amorphous gallium-zinc oxide (2:1 Ga:Zn), O atom (bonded to 3 Ga; 2.62 Å from the defect) at an O vacancy (charge +2; the missing O was bonded to 2 Ga and 1 Zn; nearest metals Ga at 2.3 Å, Zn at 2.3 Å, Ga at 2.4 Å, Ga at 3.1 Å and Ga at 3.4 Å); DFT-r2SCAN (remark: such values missed their lab check; a learned potential made the glass); ¹⁷O quadrupolar coupling constant C_Q: 6.52 MHz; EFG tensor asymmetry: 0.46